compound & symmetry & system & functional & surface energy γ [J/m2] \\
\hline
Ag2PbGeS4 & Ama2 & (001) surface & DFT (r2SCAN) & 0.35 \\